First-principles data

crystal	symmetry	case	method	mean in-plane tensile surface stress [N/m]
La3PdAg2In3	P-62m	(10-10) surface, ending in La over Ag	r²SCAN	0.4
SrIrIn4	Pmma	(001) surface, ending in Sr over 2 In	r²SCAN	1.2
rock-salt SnSe	Fm-3m	(100) surface, ending in SnSe over SnSe	r2SCAN+rVV10	0.1
LaAsS3(010) surface	Pna21	outermost layer S, subsurface 2 S	r²SCAN	0.4
potassium tetrabromopalladate(II) (K2PdBr4)	P4/mmm	(110) facet, outermost layer half a layer of K, subsurface Br	r2SCAN+rVV10	-0.1
Fe3S(110) surface	I-4	outermost layer 2 Fe, subsurface S	r²SCAN	2.3
CuPd3Mg2(11-20) surface	P-3m1	outermost layer CuPd3Mg2, subsurface CuPd3Mg2	r²SCAN	1.6
SrIr2As2	I4/mmm	(101) surface, ending in As over Ir	r²SCAN	-0.2
Bi3Ca5O(100) surface	I4/mcm	outermost layer Ca2Bi, subsurface CaBiO	r2SCAN+rVV10	0.5
Ru5Si3(100) surface	Pbam	outermost layer half a layer of Ru, subsurface half a layer of Ru and Si	r²SCAN	0.2
ZrHf4C4(001) surface	I4/m	outermost layer ZrHf4C4, subsurface ZrHf4C4	r²SCAN	3.4
copper germanate (CuGeO3)	P21/c	(10-2) facet, outermost layer O, subsurface CuGeO	r²SCAN	1.1
antiperovskite SnSr3O(100) surface	-	outermost layer half a layer of Sr2O, subsurface SrSn	r2SCAN+rVV10	0.7
Y5Ru2	C2/c	(100) surface, ending in Y over Ru	r²SCAN	1.3
ZrAg6F12(10-11) surface	R-3	outermost layer F, subsurface AgF	r²SCAN	-0.2
Co2HfGa	Fm-3m	(110) surface, ending in Co2HfGa over Co2HfGa	r²SCAN	2.6
La2ZnAl	P4/mmm	(001) surface, ending in half a plane of Zn over La	r²SCAN	0.5
Heusler Pd2ZrAl	Fm-3m	(100) surface, ending in half a plane of Pd over ZrAl	r²SCAN	2.5
L-SbOF	Pnma	(001) surface, ending in Sb over O	r2SCAN+rVV10	0.0
HoB6	Pm-3m	(110) surface, ending in half a plane of HoB2 over 2 B	r²SCAN	1.9
Pd2YbSi2(103) surface	I4/mmm	outermost layer Pd, subsurface Si	r²SCAN	0.7
Ga2PdY(001) surface	Cmcm	outermost layer Ga, subsurface YPd	r²SCAN	1.0
C18H10Cl8CuF4N2S2(01-1) surface	P-1	outermost layer H, subsurface Cl	r2SCAN+rVV10	0.1
TiAu2Te3(010) surface	C2/m	outermost layer TiAu2Te3, subsurface TiAu2Te3	r2SCAN+rVV10	0.3
PtCaGe2(010) surface	Cmcm	outermost layer half a layer of Ca, subsurface Ge	r²SCAN	-0.2
Zn2Ni3O8	P63mc	(10-10) surface, ending in half a plane of O over O	r2SCAN+U	1.3
RhLaC2(100) surface	P41	outermost layer La2C, subsurface Rh2C3	r²SCAN	0.6
InAg4Sc5(110) surface	P4/mmm	outermost layer InAg4Sc5, subsurface InAg4Sc5	r²SCAN	1.2
MnGe2F6	P21/c	(010) surface, ending in Ge over F, F and F	r2SCAN+U	0.0
Pb3Zr5O(0001) surface	P63/mcm	outermost layer half a layer of Zr2O, subsurface Zr3Pb3	r²SCAN	1.8
AgKSe(001) surface	P4/nmm	outermost layer K, subsurface Se	r2SCAN+rVV10	0.3
Fe3Pt	Fm-3m	(100) surface, ending in half a plane of Fe over FePt	r²SCAN	1.8